DFT results

## Ru10CuRh5Pt4 in P3m1, far pair
HISS results
electronic density of states near the Fermi level (within about 0.4 eV): 0.807 states/eV per atom